Formula, Space group, System, Theory, Remark, Energy of formation [eV per atom]
Ba2Cu3, "R-3m, No. 166", -, PET-OMat-S (machine-learned potential), -, 0.0
Al2Si2SbP, Pc, 2 + 2 superlattice, PET-MAD-S 1.6 (machine-learned potential), -, -0.2
Ni3GaTe2, -, two-dimensional crystal, rMS-RPBEl, doubtful: it includes the strain energy of another functional's geometry, -0.3
GeSeS, "Pc, No. 7", "m/n superlattice, m = 1, n = 1", vdW-DF-cx, doubtful: it includes the strain energy of another functional's geometry, -0.3
Zn4S2TeSe, P2221, 2 + 2 superlattice, DFT (PBEsol), -, -0.6
ordered Mg0.5Cd0.5S0.25Se0.75, "Cm, No. 8", -, DFT (PBEsol), -, -0.9
GaTeSiAs, -, two-dimensional crystal, rev-vdW-DF2, -, 0.0
ordered Hf0.5Ti0.5V3, "P4mm, No. 99", "m/n superlattice, m = 1, n = 1", r2SCAN+D3(BJ), -, 0.1